DFT results

We ran DD-PBE0 on HSE06 geometries on F on O's site next to Ti on Hf's site in HfSiO4 (I41/amd) (charge -1, spin 1, about Cs symmetry, nucleus: O with 1 Si at 1.60 Å, 1 Hf at 2.17 Å and 1 Ti at 2.19 Å, 2.19 Å from the atom with the most spin, mean of 2 alike) and found that its isotropic hyperfine interaction with the oxygen-17 nucleus is 3.02 MHz, its anisotropic ¹⁷O hyperfine coupling constant b (A∥ = a + 2b) is 0.45 MHz, its C_Q(¹⁷O) is -2.75 MHz and its spin-up minus spin-down electron count in the atom's Voronoi cell is 0.026 electrons.